clean Ru(0001), C atom (bonded to 3 H and O) of intact adsorbed MeOH, coverage 0.99 per nm² / RPBE ΔSCF on r2SCAN+rVV10 geometries (remark: not checked against measurements) / core-level C 1s binding-energy shift (relative to C bonded to 3 H and O in gaseous MeOH, after adding the adsorbate-free surface's work function) -1.41 eV